DFT results

Within r2SCAN with HSE06 band edges + a polaron self-interaction correction, a fluorine dopant on an oxygen site in B-tantalum pentoxide (occupying 8f with 2 Ta neighbours at an average 1.92 Å) (remark: such peaks were too low in GaN; this method missed its lab check on levels) is found to have a peak photon energy emitted if hole capture by the 0 charge state is radiative of 3.66 eV. Within r2SCAN with HSE06 band edges, a cadmium dopant on a zirconium site in zirconia (ZrO2) (space group Pca21) (remark: a charge may not be stable; such peaks were too low in GaN) is found to have a vertical emission energy for radiative electron capture by the -1 state of 3.82 eV. A phosphorus dopant on an oxygen site in rhombohedral lithium niobate (space group R3c) was studied in r2SCAN with HSE06 band edges (remark: such peaks were too low in GaN; this method missed its lab check on levels), where its peak photon energy emitted if hole capture by the -1 charge state is radiative equals 2.51 eV. A molybdenum interstitial in GaAl7N8 (space group Cm) (ordered alloy) was studied in r2SCAN with HSE06 band edges (remark: a lower state may be missing; an unsure finite-size correction; such peaks were too low in GaN), where its peak photon energy emitted if hole capture by the +1 charge state is radiative equals 2.12 eV. Within r2SCAN with HSE06 band edges + a polaron self-interaction correction, a lanthanum dopant on a silicon site in alpha-silicon nitride (Wyckoff position 6c, coordinated by 4 N at an average distance of 1.74 Å) (remark: such peaks were too low in GaN; this method missed its lab check on levels) is found to have a vertical emission energy for radiative electron capture by the 0 state of 2.59 eV. A bismuth dopant on a sulfur site in 2H-molybdenum disulfide was studied in r2SCAN+rVV10 with HSE06 band edges (remark: such peaks were too low in GaN; this method missed its lab check on levels), where its vertical emission energy for radiative electron capture by the 0 state equals 1.08 eV. A nickel dopant on a germanium site in α-germanium selenide was studied in r2SCAN+rVV10 with HSE06 band edges (remark: such peaks were too low in GaN; this method missed its lab check on levels), where its vertical emission energy for radiative electron capture by the 0 state equals 0.48 eV. A ruthenium interstitial in In4AsP3 (space group P-43m) (ordered alloy) was studied in r2SCAN+rVV10 with HSE06 band edges (remark: a lower state may be missing; such peaks were too low in GaN), where its peak photon energy emitted if hole capture by the 0 charge state is radiative equals 0.43 eV. In on Li's site in ferroelectric LiTaO3 (space group R3c) was studied in r2SCAN with HSE06 band edges + a polaron self-interaction correction (remark: a charge may not be stable; such peaks were too low in GaN), where its peak photon energy emitted if hole capture by the +1 charge state is radiative equals 4.33 eV. A ruthenium dopant on a carbon site in 3C-silicon carbide was studied in r2SCAN with HSE06 band edges (remark: such peaks were too low in GaN), where its vertical emission energy for radiative electron capture by the +2 state equals 1.08 eV. A nickel interstitial in α-aluminum fluoride was studied in r2SCAN with HSE06 band edges (remark: a lower state may be missing; an unsure finite-size correction; such peaks were too low in GaN), where its vertical emission energy for radiative electron capture by the +2 state equals 3.45 eV. Within r2SCAN with HSE06 band edges, a tantalum dopant on an aluminum site in alpha-alumina (space group R-3c) (remark: such peaks were too low in GaN) is found to have a peak photon energy emitted if hole capture by the +1 charge state is radiative of 3.42 eV.